1. CaCuP [P63/mmc], (11-20) surface, 6.1 Å film: revPBE+D3(BJ) surface energy γ 1.85 J/m^2
2. rhombohedral ordered Cd0.8Zn0.2Te(11-20) slab [R3m], 6.8 Å slab: DFT (r2SCAN) surface energy γ 0.28 J/m^2